aqueous cleavage of the Si-C bond of the corner unit Si(OH)-CH2 of the Si4(CH2)6 cage, H-terminated at its other corners (cluster model of SiC), by OH⁻, 3 added explicit waters, c(etchant) = 1 mol/L, along the associative path
functional: PBE0-D3(BJ)/SMD//B3LYP-D4
remark: this method missed its lab check
Gibbs free energy of activation ΔG‡ at 25 °C for the greatest climb from the reactants or any previously reached minimum: 132.8 kJ/mol
log10(k_Eyring/s⁻¹) per bond at 25 °C with 1 mol/L etchant: -10.5

the aqueous cleavage of the Si-Si bond of SiHF-Si on an edge of a ten-atom cage cut from silicon and capped with H, as on a (100) face (a cluster model of silicon) by acid hydrolysis with H3O⁺, 3 further explicit waters, etchant at 1 mol/L, associative path
functional: ωB97M-V/C-PCM//B3LYP-D4
remark: this method missed its lab check; probably too high, as the hydronium must stay beside the bond
Gibbs free energy of activation ΔG‡ at 25 °C for the greatest climb from the reactants or any previously reached minimum: 183.3 kJ/mol
log10(k_Eyring/s⁻¹) per bond at 25 °C with 1 mol/L etchant: -19.3